Calculated properties

a collision-limit estimate on PBE0-D3(BJ) gives the gas-phase reaction MnH(CO)5 → Mn(CO)5 + H (remark: not checked against measurements) a log10(k∞,max/s⁻¹) at 200 °C of -12.3, a log10(k∞,max/s⁻¹) at 300 °C of -7.2 and a log10(k∞,max/s⁻¹) at 400 °C of -3.6. rev-vdW-DF2 predicts that the reaction CH3CH* → CH3C* + H* on Si-terminated NbSi2(10-12) has a C–H distance in the transition state, breaking bond of 1.61 Å, a magnitude of the TS imaginary frequency with the slab atoms held fixed of 1011 cm-1, a q_Bader(ads) at the TS of -1.62 e and a ZPE correction to Ea,fwd of -0.14 eV. rev-vdW-DF2//r2SCAN+rVV10 gives the reaction O-[C3H9Si]* + MoO2Cl2 → O-MoOCl2(O[C3H9Si])* at a full inhibitor layer of (diethylamino)trimethylsilane (bound by SiMe3(NEt2) + H* → SiC3H9* + C4H11N; 2.8 per nm²) on amorphous SiO₂ with 4.1 OH/nm² (1.45 nm² surface unit cell) (remark: not checked against measurements; one patch of a glass that a learned potential made; the slab has a lower form) a transition-state energy referenced to the reactants at infinite separation of 1.05 eV, an activation barrier relative to the adsorbed state of 1.43 eV and a reaction energy from the separated reactants to the adsorbed products of -0.09 eV. ωB97M-V//r2SCAN+rVV10 predicts that tetrakis(dimethylamido)hafnium adsorbed on a full inhibitor layer of trichloro(propyl)silane (bound by Si(nPr)Cl3 + H* → SiC3H7Cl2* + HCl; 2.6 per nm²), less one molecule per cell, on amorphous Si₃N₄ surface with 4.3 NH₂ nm⁻² and 4.3 NH nm⁻² (1.16 nm² surface unit cell) (remark: not checked against measurements; a better pose may have been missed; one patch of a glass that a learned potential made; the slab has a lower form) has an adsorption energy for molecular (undissociated) adsorption, negative if favorable of -0.72 eV. r2SCAN molecular dynamics gives a recoiling Ge atom in Ge (germanium) (Fd-3m) (PKA coordinated by 4 Ge, 144-atom supercell, 0 K, recoil direction [-1 0.19 0], 47° from the direction to a bonded neighbor, impact parameter 1.5 Å with the Ge atom 4.5 Å ahead) a greatest distance of the primary recoil atom from its original site for an initial kinetic energy of 6.91 eV of 1.69 Å, a greatest distance of the primary recoil atom from its original site for an initial kinetic energy of 8.29 eV of 2.17 Å, a greatest distance of the primary recoil atom from its original site for an initial kinetic energy of 9.95 eV of 2.71 Å, a greatest distance of the primary recoil atom from its original site for an initial kinetic energy of 11.9 eV of 3.18 Å, a greatest distance of the primary recoil atom from its original site for an initial kinetic energy of 14.3 eV of 3.53 Å and a greatest distance of the primary recoil atom from its original site for an initial kinetic energy of 17.2 eV of 3.81 Å. r²SCAN predicts that tetragonal (P42/nmc) ZrO2 with Y on 6.25% of the cation sites and compensating vacancies on 1.56% of the O sites (clamped to the polar phase's (001) plane at -2% biaxial strain, in its own lowest orientation, one quasi-random Zr30Y2O63 cell) (remark: the same calculation in r2SCAN+rVV10 missed its lab check) has a total energy difference with respect to the Pca2_1 ferroelectric film of -6.6 meV per formula unit. rev-vdW-DF2//r2SCAN+rVV10 gives the reaction Hf(NMe2)4 → C8H23HfN4* + H* (by C-H scission; Hf(NMe2)4 = tetrakis(dimethylamido)hafnium) at a full inhibitor layer of aniline (bound by aniline → C6H6N* + ½ H2; 2.6 per nm²), less one molecule per cell, on bare molybdenum(110) (1.54 nm² surface unit cell) (remark: not checked against measurements) a transition-state energy referenced to the reactants at infinite separation of -0.39 eV, an activation barrier relative to the adsorbed state of 0.48 eV, an ETS(inhibited) − ETS(uninhibited), each at its best site of 2.43 eV and a reaction energy from the separated reactants to the adsorbed products of -1.51 eV. PBE0-D3(BJ) gives the gas-phase reaction In(Me-amd)3 + H2O → In(OH)(Me-amd)2 + HMe-amd (Me-amd: N,N'-dimethylacetamidinato) (remark: not checked against measurements) a ΔH_rxn at 298 K of 34.5 kJ/mol and a ΔS_rxn at 298 K and 1 bar of 39 J/(mol K).